First-principles data

We ran rev-vdW-DF2//r2SCAN+rVV10 on CF2 adsorbed on a fluorinated hexagonal La2O3(0001) surface carrying 15.0 F atoms per nm² (coverage 0.83 per nm², intact) (remark: not checked against measurements; one of several forms of this termination; the surface is metastable, as it has a lower form) and found that its ΔE_ads (negative means binding) is -0.47 eV. We ran RPBE-D3//r2SCAN+rVV10 on BCl3 on β-Si3N4(0001) (6.0 Cl/nm², 6.0 NH/nm²) (coverage 0.67 per nm², intact) (remark: not checked against measurements) and found that its ΔE_ads (negative means binding) is -0.25 eV. We ran rev-vdW-DF2 on H2O on Ru(10-15) precovered with C(CH2)3 (trimethylenemethane) at 2.2 per nm² (1.35 nm² cell, tmm: trimethylenemethane) (remark: this method missed its lab check on clean surfaces; the layer rearranges into a lower form than its reference; the search may have missed a lower arrangement of the layer) and found that its binding energy to the surface (negative if bound) is -0.57 eV and its change in adsorption energy relative to the clean surface (positive = weaker binding) is 0.26 eV. When adsorbed SiH4 on tetragonal MoSi2(112) (Si termination, 8.1 Cl/nm² preadsorbed) (1.24 nm² cell) is calculated with optB88-vdW//rev-vdW-DF2 (remark: the same calculation in rev-vdW-DF2 missed its lab check on clean surfaces; the surface itself rearranges; the layer has a lower arrangement that the search missed; may include a further rebuilding of the surface), the binding energy to the surface (negative if bound) is -0.33 eV and the change in adsorption energy relative to the clean surface (positive = weaker binding) is -0.06 eV. We ran r2SCAN+rVV10//rev-vdW-DF2 on CH3F on the mixed hafnium/nitrogen-terminated HfN (100) surface (remark: the same calculation in rev-vdW-DF2 missed its lab check) and found that its binding energy to the surface (negative if bound) is -0.61 eV and its formation energy relative to CH4(g), HF(g) and H2(g) is 0.59 eV. We ran rev-vdW-DF2 on Rh(CH2CHCH2)3 adsorbed on Rh(211) precovered with 7.9 O per nm² (1.78 nm² cell) (remark: this method missed its lab check on clean surfaces) and found that its binding energy to the surface (negative if bound) is -1.94 eV. When NH3 adsorbed on Ir(111) precovered with 7.8 Cl per nm² (1.03 nm² cell) is calculated with rev-vdW-DF2 (remark: this method missed its lab check on clean surfaces; the layer rearranges into a higher form than its reference, and a lower one may exist; the search may have missed a lower arrangement of the layer), the binding energy to the surface (negative if bound) is -1.58 eV and the change in adsorption energy relative to the clean surface (positive = weaker binding) is -0.28 eV. When CO2 adsorbed on Ru/Si-terminated CsCl-type RuSi(110) precovered with 6.2 CO per nm² (0.97 nm² cell) is calculated with r2SCAN+rVV10//rev-vdW-DF2 (remark: the same calculation in rev-vdW-DF2 missed its lab check on clean surfaces), the binding energy to the surface (negative if bound) is -0.28 eV and the change in adsorption energy relative to the clean surface (positive = weaker binding) is -0.05 eV. We ran r2SCAN+rVV10//rev-vdW-DF2 on Co(CH2CHCH2)(CO)3 on the Co/Si-terminated (100) surface of CoSi at an initial N(CH3)2 coverage of 2.6 nm⁻² (1.56 nm² cell) (remark: the same calculation in rev-vdW-DF2 missed its lab check on clean surfaces; an adsorbed state may be short-lived; the slab's lower magnetic state isn't used) and found that its binding energy to the surface (negative if bound) is -1.96 eV. We ran optB88-vdW//rev-vdW-DF2 on Ni(CH2CHCH2)2 on Al/Ni-terminated NiAl(110) in the presence of preadsorbed hydrogen (10.7 × 10¹⁴ atoms/cm²) (0.94 nm² cell) (remark: the same calculation in rev-vdW-DF2 missed its lab check on clean surfaces; the layer rearranges into a higher form than its reference, and a lower one may exist) and found that its binding energy to the surface (negative if bound) is -0.92 eV and its change in adsorption energy relative to the clean surface (positive = weaker binding) is 0.07 eV. We ran rev-vdW-DF2 on HCl on the Si-terminated IrSi(011) surface (axes b < a < c) with a precoverage of 10.2 P per nm² (1.57 nm² cell) (remark: this method missed its lab check on clean surfaces) and found that its binding energy to the surface (negative if bound) is -0.26 eV and its change in adsorption energy relative to the clean surface (positive = weaker binding) is 0.08 eV. We ran RPBE//rev-vdW-DF2 on TiBr4 adsorbed on the I-precovered Si-terminated C54-TiSi2(111) surface (5.9 I/nm²) (1.36 nm² cell) (remark: the same calculation in rev-vdW-DF2 missed its lab check on clean surfaces; the layer has a lower arrangement that the search missed) and found that its binding energy to the surface (negative if bound) is 0.51 eV. We ran RPBE-D3//r2SCAN+rVV10 on Hf(NMe2)4 adsorbed on GaAs(100)-(2×2), ending in As dimers with one H each (coverage 0.78 per nm², intact) (remark: not checked against measurements) and found that its ΔE_ads (negative means binding) is -0.84 eV. When ZnEt2 adsorbed on chlorinated α-Al2O3(0001), with 5.1 terminal Cl and 5.1 bridging OH per nm² (coverage 0.73 per nm², intact) is calculated with HSE06-D3//r2SCAN+rVV10 (remark: not checked against measurements), the ΔE_ads (negative means binding) is -0.40 eV. When CH3OH adsorbed on Mo(110) precovered with 3.6 PF3 per nm² (1.12 nm² cell) is calculated with optB88-vdW//rev-vdW-DF2 (remark: the same calculation in rev-vdW-DF2 missed its lab check on clean surfaces), the binding energy to the surface (negative if bound) is -1.27 eV and the change in adsorption energy relative to the clean surface (positive = weaker binding) is -0.40 eV. When ClF3 on fluorinated r-SnO2(110) with terminal and bridging F densities of 4.7 and 4.7 nm⁻² (coverage 0.78 per nm², intact) is calculated with rev-vdW-DF2//r2SCAN+rVV10 (remark: not checked against measurements; depends on the slab's thickness), the ΔE_ads (negative means binding) is -0.31 eV.